DFT results

crystal & space group & case & theory & result \\
\hline
PtGe3 (100) surface & #64 & - & r²SCAN & surface energy per unit area 0.38 J/m2 \\
Ta3GaC & #63 & He at an interstitial site & r²SCAN & binding energy (BE) of one additional He atom -4.34 eV; relaxation volume of one He interstitial 4.3 Å^3; net spin moment change of the simulation cell after inserting one helium atom 0.00 μB \\
Hg3Cd8MoTe12 (10-1) surface & #1 & - & r2SCAN+rVV10 & surface energy per unit area 0.33 J/m2 \\
Sc2TeSe2 & #70 & - & HSE06 & formation enthalpy -1.76 eV per atom \\